Calculated properties

When the initial uptake of bis(ethylcyclopentadienyl)ruthenium after the inhibitor 3-hexyne (100 Pa; a layer with a one-molecule gap in each cell wherever it stays) on bare Ru(0001) vs. amorphous Si3N4 (4.3 nm⁻² NH2, 4.3 nm⁻² NH) (precursor pressure at the surface 10 Pa) is calculated with transition-state theory on r²SCAN+rVV10 (no better than guessing on published processes) (remark: this method missed its lab check on sticking probabilities; first steps on ideal surfaces, not a film's selectivity; one patch of a glass that a learned potential made; the slab has a lower form; this approach missed its lab check on selectivity; uptake on Ru(0001) is rough; uptake on Si3N4 is rough), the log10 of the uptake rate ratio of Ru(0001) to Si3N4 at 150 °C is 19.8, the log10 of the uptake rate ratio of Ru(0001) to Si3N4 at 250 °C is 16.0 and the log10 of the uptake rate ratio of Ru(0001) to Si3N4 at 350 °C is 13.4.